ordered SnTe0.5Se1.5 [P-3m1] was studied in r2SCAN+rVV10, where its formation energy from the elements equals -0.35 eV per atom.

Within r2SCAN, chalcopyrite silver indium sulfide [I-42d] (temperature: 600, doping: 18) is found to have a mc* (electrons, n = 10¹⁸ cm⁻³, T = 600 K) of 0.17 m₀, a Nv*K* at 600 K and an electron density of 10¹⁸/cm³ of 0.80, a best-axis power factor S²σ at optimal electron doping at 600 K for a relaxation time of 10 fs of 4.2 μW/(cm K²), a p-type conductivity effective mass (10¹⁸ cm⁻³, 600 K) of 1.18 m₀, a p-type Fermi surface complexity factor Nv*K* (10¹⁸ cm⁻³, 600 K) of 2.0 and a best-axis power factor S²σ at optimal hole doping at 600 K for a relaxation time of 10 fs of 33.5 μW/(cm K²).